Simulation summary

Q: What does r2SCAN give for the (010) surface of SrTaNO2 [Pmc21] (23.0 Å film)?
A: The ionization potential (IP) is 5.70 eV.

Q: What does PBE give for the (010) Ti2N2O surface [Cc] (film 7.7 angstroms in thickness)?
A: The ionization potential (IP) is 6.26 eV.

Q: What does PBE+D3(BJ) give for the V_{In}[0] defect (site 2 of 2) in epsilon-indium monoselenide [P-6m2] (in the indium-rich limit, using a cell of 32 atoms)?
A: The formation energy E_f is 2.43 eV.

Q: What does PBEsol give for the (11-20) Mg3STe2 surface [P-3m1] (film 6.0 angstroms in thickness)?
A: The E_vac − E_CBM is 4.47 eV.

Q: What does PBE give for ordered CdTe0.25S0.25Se0.5 [Cm]?
A: The enthalpy of formation is -0.56 eV per atom.

Q: What does PET-OMat-S (machine-learned potential) give for an isolated sheet of ordered ScSbSe0.5STe1.5?
A: The mixing energy relative to isostructural Sc2Sb2Se3Te3 and Sc2Sb2S3Te3 sheets is -7.818 meV atom⁻¹.

Q: What does PBEsol give for AlB2N3 [P3m1]?
A: The volume is 7.4 Å^3/atom.

Task: estimate the PBE+D3(BJ) result for Hg3Zn3Se3Te2S [P31m].
Answer: volume 27.5 Å^3/atom

Q: What does PBE+D3(BJ) give for the Cd_{Al} defect in AlAsN2O [Cc] (site fraction 1/6)?
A: The total magnetic moment per cell is 1 Bohr magnetons and the maximum spin magnetic moment on a single atom is 0.337 Bohr magnetons.

Task: estimate the PBE result for Pt3S2Se4 [C2/m].
Answer: density of states N(E) averaged over approximately E_F ± 0.4 eV 0.206 states/eV per atom

Q: What does LDA give for the (0001) Ti3Se4 surface [P63/m] (film 8.9 angstroms in thickness)?
A: The work function is 4.65 eV.

Task: estimate the PBEsol result for the N_{O} defect (site 1 of 4) in ordered Zr0.5Ti0.5O2 [C2/m] (site fraction 1/24).
Answer: total magnetic moment per cell 1 Bohr magnetons and maximum spin magnetic moment on a single atom 0.459 Bohr magnetons

Q: What does BLYP give for the (11-20) Ti4C3N surface [R-3m] (film 4.5 angstroms in thickness) (remark: doubtful: it includes the strain energy of another functional's geometry)?
A: The surface energy σ is 3.13 J/m^2.

Task: estimate the LDA result for a neutral O vacancy (next to 1 Sn and 2 V) in VSnO4 [Cmmm] (24-atom cell) (remark: doubtful).
Answer: density of states N(E) averaged over approximately E_F ± 0.4 eV 0.475 states/eV per atom

Q: What does PBEsol give for Ca6N2BiSb [Fm-3m] (remark: doubtful: it includes the strain energy of another functional's geometry)?
A: The enthalpy of formation is -1.15 eV per atom.

Q: What does r2SCAN give for the (010) PdRuGe2 surface [Pmn21] (film 17.4 angstroms in thickness)?
A: The surface energy σ is 2.12 J/m^2.

Q: What does rev-vdW-DF2 give for the (110) WTiGe2Si2 surface [F222] (film 8.2 angstroms in thickness)?
A: The density of states N(E) averaged over approximately E_F ± 0.2 eV is 0.595 states/eV per atom.

Q: What does PBEsol give for SnGe5C6 [P31m]?
A: The static dielectric constant is 11.5.

Task: estimate the rSCAN result for H2YGaO4 [Pm] (remark: doubtful: it includes the strain energy of another functional's geometry).
Answer: mixing energy relative to HYO2 and HGaO2 in the Pmn21 structure 74.92 meV atom⁻¹

Task: estimate the PET-MAD-S 1.6+D3(BJ) (machine-learned potential) result for the (110) RbK2Cl3 surface [I4/mmm] (film 9.5 angstroms in thickness).
Answer: surface energy σ 0.21 J/m^2

Q: What does r²SCAN+D3(BJ)-ATM give for the Zn_{i}[0] defect in 4H-zinc sulfide (in the zinc-rich limit, using a cell of 32 atoms)?
A: The formation energy E_f is 3.52 eV.

Q: What does LDA give for the Hg_{Zn} defect in kesterite CZTS (site fraction 1/4) (remark: doubtful: it includes the strain energy of another functional's geometry)?
A: The substitutional energy is 1.08 eV.

Task: estimate the LDA result for a neutral C interstitial in TiSi4C5 [R3m] (40-atom cell, from the pure elements) (remark: doubtful: it includes the strain energy of another functional's geometry).
Answer: formation energy E_f 1.35 eV

Q: What does PBE give for an isolated sheet of ordered Ta0.5Nb0.5Se0.5S0.5Te?
A: The ⟨d_NN⟩ is 2.589 Å, the out-of-plane distance between the outermost atoms is 4.024 Å, the cell parameter a is 6.996 Å, the cell length b is 7.043 Å, the average bond length from Se to its 3 closest atoms is 2.607 Å and the average bond length from S to its 3 closest atoms is 2.448 Å.

Task: estimate the PBE+D3(BJ) result for an isolated sheet of WTaS3Se [C2/m] (1L nanosheet).
Answer: energy of cleavage 0.56 J/m^2

Task: estimate the PBE+D3(BJ) result for As substituting for S (next to 2 Mo and 1 W) in NbW2MoS8 [Pmm2] (1 in 32).
Answer: substitutional energy 2.00 eV

When MgS (Fm-3m) is measured, the formation enthalpy is -346 kJ/mol, or -1.793 eV/atom (298.15 K).
Q: What does PW91 give for rock-salt MgS [Fm-3m] (remark: doubtful: it includes the strain energy of another functional's geometry)?
A: The enthalpy of formation is -1.49 eV per atom.

Q: What does LDA give for the V_{Ge}[0] defect in hexagonal germanium dioxide (27-atom simulation cell)?
A: The maximum spin magnetic moment on a single atom is 0.841 Bohr magnetons.

Q: What does PET-OMat-S (machine-learned potential) give for SnPb [Pmma]?
A: The volume is 40.1 Å^3/atom.

Q: What does vdW-DF-cx give for a (100) thin film of ordered W0.5Mo0.5Si2 (~9 Å thick ({110} of the parent tetragonal lattice), outermost Mo replaced by Ta)?
A: The density of states N(E) averaged over approximately E_F ± 0.2 eV is 0.531 states/eV per atom.

Q: What does MACE-MPA-0 (machine-learned potential) give for the Sn_{As} defect in Si3As4 [P-43m] (site fraction 1/16)?
A: The substitutional energy is 0.54 eV.

Q: What does PBE give for the (010) surface of CoFe [P21/m] (8.0 Å film)?
A: The surface energy σ is 2.32 J/m^2.